Computed values

Formula  Case  Theory  Remark  Result
hydroxylated monoclinic HfO₂ (1̄11) facet with 2.3 terminal OH and 2.3 μ-OH groups per nm²  Cl atom (bonded to Ge, and to Hf of the surface) of intact adsorbed GeCl4, coverage 0.76 × 10¹⁴ cm⁻²  r2SCAN ΔSCF on r2SCAN+rVV10 geometries  not checked against measurements; at best metastable, as a reacted form is lower  Cl 2p3/2 binding energy shift relative to Cl bonded to Ge in gas-phase GeCl₄ -2.75 eV; Cl 2p3/2 binding-energy shift excluding final-state relaxation, relative to Cl bound to Ge in gaseous GeCl₄ -1.33 eV; final-state term of ΔBE(Cl 2p3/2) vs. gas-phase GeCl₄ (reference Cl bonded to Ge) -1.42 eV
α-cristobalite SiO₂(101) slab with single (Q3) silanols at a coverage of 4.9 nm⁻²  Cl atom (in Cl3HOTa; bonded to Ta; Cl-Ta 2.38 Å; one of 2 alike) of the adsorbed product of the step O-TaCl4* + H2O → O-TaCl3(OH)* + HCl (earlier: TaCl5 binds at O-H and loses Cl as HCl), coverage 0.61 × 10¹⁴ cm⁻²  r2SCAN ΔSCF on r2SCAN+rVV10 geometries  not checked against measurements; the product may have lower forms  Cl 2p3/2 core-electron binding-energy shift relative to molecular TaCl₅ in the gas phase, Cl bound to Ta, mean over 5 atoms -1.21 eV; ΔEIS(Cl 2p3/2) relative to Cl bonded to Ta in gaseous TaCl₅, averaged over 5 such Cl atoms -0.78 eV; screening-induced part of the Cl 2p3/2 core-level shift relative to the average of 5 Cl atoms bonded to Ta in free TaCl₅ molecules -0.43 eV
clean TiN(100) slab  Cl atom (bonded to Ta, and to Ti of the surface; one of 4 alike) of intact adsorbed TaCl5, coverage 0.86 × 10¹⁴ cm⁻²  r2SCAN ΔSCF on r2SCAN+rVV10 geometries  not checked against measurements  ΔEB(Cl 2p3/2) + Φ(adsorbate-free surface), relative to the average over 5 Cl bonded to Ta in gaseous TaCl₅ -3.95 eV; initial-state part of the Cl 2p3/2 shift (relative to Cl bonded to Ta in gaseous TaCl5, a mean over 5 such atoms, after adding the adsorbate-free surface's work function) -1.80 eV; final-state (screening) part of the Cl 2p3/2 shift (relative to Cl bonded to Ta in gaseous TaCl5, a mean over 5 such atoms, after adding the adsorbate-free surface's work function) -2.15 eV